ordered Hf0.5Zr0.5IrAs [Pm] by r2SCAN meta-GGA -> calculated minimum direct energy gap 0.23 eV, calculated band gap including spin-orbit coupling 0.07 eV
Hf(HPO3)2 [P-3m1] by HSE06 hybrid DFT -> calculated minimum direct energy gap 6.71 eV, calculated band gap including spin-orbit coupling 6.68 eV, calculated lowest direct energy gap with spin–orbit effects 6.68 eV
K2TlPaSe4 [P2/m] by HSE06 hybrid DFT -> calculated minimum direct energy gap 1.91 eV, calculated band gap including spin-orbit coupling 1.36 eV, calculated lowest direct energy gap with spin–orbit effects 1.66 eV
RaAg2SnSe4 [I222] by r2SCAN+rVV10 -> calculated minimum direct energy gap 0.75 eV, calculated band gap including spin-orbit coupling 0.51 eV
B4PoO8 [C2/c] by HSE06 hybrid DFT -> calculated minimum direct energy gap 5.60 eV, calculated band gap including spin-orbit coupling 4.43 eV, calculated lowest direct energy gap with spin–orbit effects 4.43 eV
Mg3Nb2O8 (magnesium niobium oxide) [C2/m] by GW (G₀W₀@r2SCAN) -> calculated minimum direct energy gap 7.17 eV, VBM quasiparticle weight Z 0.77, quasiparticle weight at the conduction band minimum 0.81, calculated band gap including spin-orbit coupling 7.02 eV, calculated lowest direct energy gap with spin–orbit effects 7.16 eV
Rb6H2ICl3 [C2/m] by r2SCAN+rVV10 -> calculated minimum direct energy gap 3.84 eV, calculated band gap including spin-orbit coupling 3.76 eV
FrSr2IO6 [R3] by HSE06 hybrid DFT -> calculated minimum direct energy gap 4.22 eV, calculated band gap including spin-orbit coupling 4.19 eV, calculated lowest direct energy gap with spin–orbit effects 4.24 eV
NaTlBr2 (sodium thallium bromide) [R-3m] by r2SCAN+rVV10 -> calculated minimum direct energy gap 3.44 eV, calculated band gap including spin-orbit coupling 2.85 eV
Er2Mo3O10(SeO3)2·H2O [P2_1/m] by HSE06 hybrid DFT (remark: 4f levels left out) -> calculated minimum direct energy gap 2.64 eV
C4H2CdN2O2 [C2/c] by HSE06 hybrid DFT -> calculated minimum direct energy gap 3.14 eV, calculated band gap including spin-orbit coupling 3.12 eV
Li2PbThTe4 (lithium lead thorium telluride) [P2/m] by HSE06 hybrid DFT -> calculated minimum direct energy gap 1.57 eV, calculated band gap including spin-orbit coupling 1.18 eV, calculated lowest direct energy gap with spin–orbit effects 1.46 eV
InBrCl4 [C2/c] by HSE06 hybrid DFT -> calculated minimum direct energy gap 3.97 eV, calculated band gap including spin-orbit coupling 3.75 eV
C6H15N3O9 [P2_1] by r2SCAN+rVV10 -> calculated minimum direct energy gap 3.95 eV
Rb2CdBr2Cl2 [I4/mmm] by HSE06 hybrid DFT -> calculated minimum direct energy gap 4.30 eV, calculated band gap including spin-orbit coupling 4.01 eV
AgMnO3 (silver manganese oxide) [P-1] by HSE06 hybrid DFT -> calculated minimum direct energy gap 1.05 eV
PrTbNBr3 [C2/m] by HSE06 hybrid DFT (remark: 4f levels left out) -> calculated minimum direct energy gap 3.37 eV
γ-Ca2SiO4 [Pnma] by HSE06 hybrid DFT -> calculated minimum direct energy gap 6.06 eV, calculated band gap including spin-orbit coupling 5.93 eV
HgCl2 (mercury chloride) [Pnma] by r2SCAN+rVV10 -> calculated minimum direct energy gap 3.16 eV, calculated band gap including spin-orbit coupling 3.16 eV; vs expt.: band gap = 4.4 eV
CuZnF4 (copper zinc fluoride) [Cmmm] by HSE06 hybrid DFT -> calculated minimum direct energy gap 3.98 eV
Tl2Pb2US6 (thallium lead uranium sulfide) [C2/m] by r2SCAN+rVV10 -> calculated minimum direct energy gap 1.17 eV, calculated band gap including spin-orbit coupling 0.97 eV
RbFeCl3·2H2O [Pcca] by HSE06 hybrid DFT -> calculated minimum direct energy gap 4.06 eV
TiMnRhSi (titanium manganese rhodium silicide) [F-43m] by HSE06 hybrid DFT -> calculated minimum direct energy gap 1.78 eV, calculated band gap including spin-orbit coupling 1.35 eV
NpCl2F5 [P-1] by HSE06 hybrid DFT -> calculated minimum direct energy gap 1.76 eV